[the study of a defect (r²SCAN, against HSE06's band edges, with one trapped carrier's self-interaction removed)] BaSnSi5N8 in Pmn21, No. 31, Si-site B (B(Si)): dopant formation energy at mid-gap = 1.04 eV